Calculated properties

| compound | space group | case | theory | remark | result |
|---|---|---|---|---|---|
| wurtzite GaN | P63mc | Ca on Ga's site next to Mn on Ga's site, charge +1, spin 1, about Cs symmetry, nucleus: Mn with 4 N at 1.73 to 1.83 Å, part of the defect and with the most spin | PBEsol on HSE06 geometries | not checked against measurements | ⁵⁵Mn quadrupole coupling constant CQ 15.0 MHz |
| thermal atomic layer deposition of Rh on Rh(100) using Rh(CH2CHCH2)(CO)2, O2 and H2, pulsed in that order | - | doses: 10 Pa for 2 s then 100 Pa for 10 s then 100 Pa for 10 s, with 5 s purges | a mean-field microkinetic model on rev-vdW-DF2 (worse than guessing on published processes) | this model missed its lab check; the model has no sink for the precursor's carbon, so any that stays limits growth; saturation is unsure, as dense layers rebuild the surface; the precursor may go on decomposing, so the real window may end far lower; the film may be impure | lower limit of the ALD temperature window (scanned from 50 to 400 °C) 50 °C |
| Si2Ti | Cmcm | B_i migration, boron substitutes for and ejects a lattice silicon atom during migration, along [001], where diffusion is fastest, exposed to B2H6 and H2 at 1 bar each, hypothetical dilute solid solution with no compound formed | r2SCAN+rVV10 + harmonic transition-state theory on rescaled r2SCAN geometries and vibrations | not checked against measurements; one hop wasn't confirmed by a DFT saddle, so a barrier may be higher; reaching this path from the most stable site may cost more | log₁₀[Φ/(atoms m⁻¹ s⁻¹)] at 100 °C -20.7; log₁₀[Φ/(atoms m⁻¹ s⁻¹)] at 400 °C 0.7; log₁₀[Φ/(atoms m⁻¹ s⁻¹)] at 800 °C 10.7 |
| monoclinic HfO2, space group P21/c, anion-doped with nitrogen (3.12% of anion sites) and containing 1.56% compensating oxygen vacancies | - | lattice-matched to the (001) plane of the polar phase at -2% biaxial strain, in its own lowest-energy orientation, Hf32O61N2 supercell | HSE06 on r2SCAN+rVV10 geometries | not checked against measurements | HOMO energy relative to the polar Pca2_1 film, anion-aligned 0.06 eV; CBM position referenced to the CBM of the polar Pca21 film, using anion alignment 0.11 eV |
| amorphous InGaZnO_x (In/Ga/Zn molar ratio 1/1/4) | - | O atom (bonded to 1 In, 1 Ga and 1 Zn; 2.86 Å from the defect) at an O vacancy holding one H (charge -1; as H on metal; the missing O was bonded to 1 In and 3 Zn; nearest metals Zn at 1.7 Å, Zn at 1.9 Å, Zn at 2.0 Å, In at 2.4 Å and Zn at 3.6 Å) | r2SCAN | such values missed their lab check; a learned potential made the glass; it may ionize in a larger cell; metals trap two of the electrons, and in HSE06 such forms are almost never as stable as charge +1; includes a lasting rearrangement of the glass | oxygen-17 quadrupolar coupling C_Q 4.65 MHz; ηQ 0.41 |
| Ni2Si | Pnma | Be_i migration, c > a > b | PBEsol on r2SCAN geometries | not checked against measurements | diffusion barrier along [010] 0.67 eV; in-plane migration barrier, (100) plane 0.95 eV; migration barrier in all three dimensions 0.93 eV; dissolution energy of Be at the rate-limiting saddle point (reference: bulk beryllium) 2.82 eV |
| α-Al2O3 | - | Cu_i–Ca_Al pair, charge -1, spin 1/2, about C3 symmetry, nucleus: O with 4 Al at 1.85 to 1.99 Å, 3.45 Å from the atom with the most spin, mean of 3 alike | r2SCAN on HSE06 geometries | this charge is never the stable one; in a test radical the isotropic part was over 25% off the all-electron value | ¹⁷O A_iso -7.32 MHz; anisotropic ¹⁷O hyperfine coupling constant b (A∥ = a + 2b) -0.45 MHz |
| clean In0.5Ga0.5As(110) | - | F atom (bonded to C; one of 6 alike) of intact adsorbed hexafluoroacetylacetone (enol), areal coverage of 0.69 per square nanometer | PBEsol ΔSCF on r2SCAN+rVV10 geometries | not checked against measurements; the alloy is an ordered stand-in | core-level F 1s binding-energy shift relative to F bonded to C in gaseous Hhfac, a mean over 6 such atoms -1.90 eV |
| polar orthorhombic (Pca21) Hf0.75Zr0.25O2 with Gd on 12.5% of the cation sites and compensating vacancies on 3.12% of the O sites | - | stress-free, one quasi-random Hf21Zr7Gd4O62 cell | r2SCAN+rVV10 | not checked against measurements | Hill-averaged bulk modulus 209 GPa; shear modulus (Voigt–Reuss–Hill average) 92 GPa |
| CH3CHCH2 on the Al/Ru-terminated (110) surface of RuAl | - | - | detailed balance with unit sticking on rev-vdW-DF2 | this method missed its lab check on binding energies | log₁₀ of the desorption rate coefficient in s⁻¹ at 200 °C 3.2; log₁₀ of the desorption rate coefficient in s⁻¹ at 300 °C 5.6; log₁₀ of the desorption rate coefficient in s⁻¹ at 400 °C 7.3 |
| amorphous phase of Ti60Si15C25 | - | generated by melt quenching | PBEsol | some light atoms bonded to each other; a learned potential made the glass | minimum Si–Si pair distance r_min 2.31 Å; separation of the closest Si–C pair 1.88 Å; separation of the closest Si–Ti pair 2.38 Å; minimum C–C pair distance r_min 1.44 Å; separation of the closest C–Ti pair 1.98 Å; minimum Ti–Ti pair distance r_min 2.42 Å |
| NZr | Fm-3m | In_i migration | r2SCAN | not checked against measurements | migration barrier in all three dimensions 2.76 eV; dissolution energy of In at the rate-limiting saddle point (reference: bulk indium) 14.96 eV; true interstitial energy above the ground-state configuration on a host lattice site 2.17 eV; diffusion barrier between interstitial sites, excluding paths that rest on a host atom's site 0.59 eV |
| clean InAs(110) | - | S atom (in SH; bonded to H, and to In of the surface) of the adsorbed product of the step H2S → SH* + H* (H2S dissociates at a bond to H), areal coverage of 0.64 per square nanometer | r2SCAN on r2SCAN+rVV10 geometries | the product may have lower forms | ground-state QTAIM charge of S -0.47 e; final-state Bader charge of S, including the core-hole charge -0.27 e; adsorbate's uptake of Bader electrons in response to core ionisation (overstates the charge transfer) 0.44 |
| indium gallium oxide (amorphous, 2 In per 1 Ga) | - | O atom (neighbours Ga at 1.92 Å (which has 6 O), Ga at 1.97 Å (5 O), In at 2.06 Å (5 O); 2.52 Å from the defect) at an O vacancy (charge 0; the missing O was bonded to 2 In and 1 Ga; nearest metals Ga at 1.5 Å, In at 1.9 Å, In at 2.4 Å, In at 3.2 Å and Ga at 3.3 Å) | r2SCAN | such values missed their lab check; a learned potential made the glass | oxygen-17 quadrupolar coupling C_Q 4.03 MHz; ηQ 0.45 |
| polar orthorhombic (Pca21) HfO2 with La on 6.25% of the cation sites and V on 6.25% of the cation sites | - | stress-free, one quasi-random Hf28La2V2O64 cell, uniform polarization reversal with oxygen crossing the cation planes, through Pbcm | r2SCAN+rVV10 | - | V/N_cation at the transition state 32.86 Å³; calculated band gap Eg (at the transition state) 1.95 eV |
| otherwise clean Ge(111)-2×2 with adatoms | - | reaction Cl* + H* → HCl(g) (recombinative desorption) at an adatom and the nearest rest atom (Ge-Cl and Sn-H), 1.66 nm² cell | transition-state theory on RPBE//r2SCAN+rVV10 | r2SCAN+rVV10 missed its lab check on barriers | log10 k (k in s⁻¹) at 300 °C 5.2; log10 k (k in s⁻¹) at 400 °C 6.4; log10 k (k in s⁻¹) at 500 °C 7.3 |
| Si-N bond breaking by H2O in the water-solvated SiF3-N(CH3)2 cluster model of SiCN | - | alternative associative route rather than the lowest found, in neat water with 3 additional explicit waters | DLPNO-CCSD(T)/CBS//B3LYP-D4 plus ωB97M-V/SMD solvation | this method missed its lab check; a structure keeps a stray imaginary mode; ωB97M-V's Si-N barriers are far below those from measured etch rates | Gibbs free energy of activation ΔG‡ at 25 °C for the greatest climb from the reactants or any previously reached minimum 57.4 kJ mol⁻¹ |
| 4H-SiC | P63mc | vanadium (V, which isn't a vacancy) on Si's site next to interstitial F, 4H polytype, charge +1, spin 1/2, on the quasi-cubic site of Si, about C1 symmetry, nucleus: F with 1 C at 1.44 Å and 1 V at 1.85 Å, part of the defect, 1.85 Å from the atom with the most spin | r2SCAN on HSE06 geometries | in a test radical the isotropic part was over 25% off the all-electron value | a_iso(¹⁹F) 38.9 MHz; ¹⁹F axial hyperfine parameter (A∥ − a_iso)/2 11.2 MHz |
| PSG with a 1:8 P:Si atomic ratio (modeled as Si32P4O74) | - | reaction P=O + H2 → P(H)-OH of one molecule with one P=O bond, at one 1.45 Å bond picked as typical, with the attacked P bonded to O at 1.45, O at 1.55, O at 1.58 and O at 1.58 Å, and the double bond's O to 1 P, with the molecule beside it, before it reacts | r2SCAN+rVV10 | the glass is a bond-switching model | d(P_attacked–O_double bond) 1.45 Å; P(attacked)–H(attacking, from the molecule) distance 3.27 Å; H(attacking)–H(transferred) distance 0.75 Å; interatomic distance of the transferred H from the double-bond O 2.96 Å |
| reaction Ir(EtCp)(cod)* → Ir(cod)* + (EtCp)* on Ir(211) precovered with 7.7 CO per nm² | - | 1.82 nm² cell, cod: 1,5-cyclooctadiene | harmonic transition-state theory on rev-vdW-DF2 | this method missed its lab check on clean surfaces' barriers; any barrier to entering the layer is left out; DFT didn't follow the whole path; may be too fast, as any rise to the separated fragments isn't counted | log10 of the unblocked reaction probability per gas-surface encounter at 300 °C (no blocking by the layer) 0.0 |
| gaseous FeCp(OH) | - | name: (cyclopentadienyl)(hydroxo)iron | G0W0@ωB97X-D3(BJ)//ωB97X-D3(BJ) | not checked against measurements | IE of occupied level 25, numbered from the top with degenerate levels merged 29.2 eV |
| the aqueous cleavage of the Si-O bond of SiF-O at a corner of the cube Si8O12, whose other corners bear H (a cluster model of SiO2) by HF | - | 3 further explicit waters, etchant at 1 mol/L, associative path | ωB97M-V/SMD//B3LYP-D4 | this method missed its lab check; the change with temperature is unreliable | Gibbs free energy of activation ΔG‡ at 80 °C for the greatest climb from the reactants or any previously reached minimum 75.2 kJ mol⁻¹; base-10 logarithm of the per-bond Eyring rate in s⁻¹ at 80 °C and an etchant concentration of 1 mol L⁻¹ 1.7 |
| (0001) surface of β-Si3N4 covered by 6.0 NH2 and 6.0 NH per nm² | - | reaction N-H* + Co(iPr-amd)2 → N-Co(iPr-amd)* + HiPr-amd (first ligand exchange; iPr-amd = N,N'-diisopropylacetamidinato), 1.50 nm² surface cell | ωB97M-V//r2SCAN+rVV10 | not checked against measurements; a structure isn't fully relaxed | adsorption energy of the reactant before it reacts (negative values mean binding) -1.07 eV; overall reaction energy, from separated reactants to separated products 0.35 eV; E_rxn at the most stable site found (separated products vs. separated reactants) 0.00 eV; E(adsorbed products) − E(separated reactants), before desorption -0.77 eV |
| zincblende CdTe | - | H_i–Va_Cd pair, defect charge +1, Cs point symmetry | HSE06 at r2SCAN's lattice | - | length of the H–Te bond at the defect center in a supercell of 64 lattice sites with single-k-point sampling 1.664 Å |
| monoclinic O2Zr | P21/c | Y_Zr–Hf_Zr pair, charge +1, spin 1, about C1 symmetry, nucleus: O with 2 Zr at 2.01 to 2.14 Å and 1 Y at 2.17 Å, 2.83 Å from the atom with the most spin | HSE06 | - | ¹⁷O A_iso -3.58 MHz; anisotropic ¹⁷O hyperfine coupling constant b (A∥ = a + 2b) -2.88 MHz; electric quadrupole interaction constant eQV_zz/h of O-17 -0.77 MHz; quadrupolar asymmetry parameter ηQ 0.55; site spin magnetisation (Voronoi-cell integration) 0.036 electrons; l = 0 projected spin population in the atom's PAW sphere 0.001 electrons |
| amorphous In-Ga-Zn oxide (In:Ga:Zn = 2:1:2) | - | O atom (neighbours Ga at 1.85 Å (which has 4 O), Zn at 1.86 Å (3 O), Zn at 1.92 Å (4 O); 3.38 Å from the defect) at an O vacancy holding one H (charge +1; as H on metal; the missing O was bonded to 2 In and 1 Zn; nearest metals In at 2.1 Å, Zn at 2.5 Å, Zn at 2.6 Å, In at 2.7 Å and Zn at 3.2 Å) | LAK ΔSCF on r2SCAN geometries | not checked against measurements; a learned potential made the glass; without the cell's charged background, about 0.2 eV higher per unit of positive charge | ΔEB(O 1s) with respect to the pristine-film O average -0.15 eV |
| amorphous Ga-Zn oxide (Ga:Zn = 1:1) | - | O atom (neighbours Ga at 1.85 Å (which has 4 O), Ga at 1.96 Å (5 O), Zn at 2.03 Å (4 O)), defect-free, quenched sample 4, 1 eV broadening, energy scale calibrated to ZnO's measured peak | LAK with a full core hole on r2SCAN geometries | such values missed their lab check; a learned potential made the glass | O K-edge onset energy (σ = 0.25 Mb) 532.46 eV; intensity-weighted mean energy of the O K-edge absorption (528–548 eV) 538.27 eV; location of the 1st of 2 maxima in the O K-edge absorption cross-section 534.5 eV; hν at the 2nd of 2 O K-edge absorption maxima 546.1 eV |
| initially clean Mo(100) with 10.1 F atoms added per nm² | - | recoil ejection of Mo from the surface, outward normal kick, Mo site with 9 Mo-Mo and 2 Mo-F bonds to the surface, 1.43 Å down from the uppermost atom, 0.79 nm² surface cell at 0 K | r2SCAN+rVV10 on r2SCAN geometries | the same calculation in r2SCAN missed its lab check on differences between elements' cohesive energies | unrelaxed removal energy of neutral Mo (all atoms fixed) 8.49 eV |
| a-HfO2 (6.7 OH/nm²) | - | surface Hf atom (bonded to 6 O, and to N of the adsorbate; 3.0 Å below the adsorbate-free surface's top heavy atom) beside the adsorbed product of the step O-Hf(NMe2)3* + H2O → O-Hf(NMe2)2(OH)* + HNMe2 (earlier: Hf(NMe2)4 binds at O-H and loses NMe2 as HNMe2), areal coverage of 0.84 per square nanometer | PBEsol ΔSCF on r2SCAN+rVV10 geometries | its lab check passed, but had no case like this; one small patch, and a learned potential made the glass; its calibration, in a metal, may not carry over; the product may have lower forms; less sure for a transition metal in a compound | Hf 4f7/2 core-level binding energy (CLBE, from the surface's pre-adsorption vacuum level, aligned to one measured peak) 20.61 eV |
| Cu(Cr) Σ11 (113)/[1-10] symmetric tilt grain boundary, fcc Cu host with Cr at the boundary | - | Γ = 1/0.85 atoms/nm² | RPBE | the same calculation in r2SCAN missed its lab check | segregation energy at the most stable site, relative to a substitutional site in bulk Cu (negative = favorable segregation) -0.07 eV |
| gaseous Pt(MeCp)Me2(NH2)⁺ | - | doublet, cation of: amidodimethyl(methylcyclopentadienyl)platinum | ωB97X-D3(BJ) | - | Hirshfeld ρs per Me ligand 0.01; Hirshfeld spin population of the amido group 0.61 |
| O_i near the a-HfO2/a-InGa3Zn2O8 interface | - | in a-HfO2, 0.0 Å from interface 2, bonded to 2 O when q = +2 and to 2 Hf + 1 In + 1 Zn when q = -2 | HISS | one site in one model; shallow levels aren't counted; includes a wider rearrangement of the stack; the defect moves or rebonds away from this site; its depth differs with its charge | equilibrium charge state for EF = E_VBM of a-InGa3Zn2O8 2 e; stable charge state at the CBM of amorphous InGa3Zn2O8 -2 e |